1. MnTiO₃ in C2/m: r2SCAN+U hole effective mass along b 3.1 mₑ, hole effective mass m_h* at 17° from [100] 8.9 mₑ, hole effective mass at 17° from the normal to the ab plane 21 mₑ
2. C₃H₂CuN₇ in P2₁/c: r2SCAN+rVV10 hole effective mass along the c axis 8.2 mₑ, hole effective mass along b 16 mₑ
3. CsNaRuF6 in P312: r2SCAN effective hole mass parallel to the ab plane 39 mₑ
4. AgSeO₄ in Pnma: r2SCAN hole effective mass along b 1.4 mₑ, hole effective mass along the c axis 1.9 mₑ, hole effective mass along a 2.3 mₑ
5. Ra₂PI in R-3m: r2SCAN+rVV10 effective hole mass parallel to the ab plane 4.6 mₑ, hole effective mass along the c axis 22 mₑ
6. C₂₄H₂₄I₂S₂Si₂ in P-1: r2SCAN+rVV10 effective hole mass along a direction tilted 8° from the normal to the b–c plane 1.3 mₑ, hole effective mass at 5° from the b axis 8.2 mₑ
7. C₅H₁₁F₄N₂P in P-1: r2SCAN+rVV10 effective mass of holes at an angle of 24° to [11−1] 2.4 mₑ, effective mass of holes at an angle of 8° to [1−11] 12 mₑ
8. La₈Cu₇O₁₉ in C2/c: r2SCAN hole effective mass along b 2.1 mₑ, hole effective mass along a 2.9 mₑ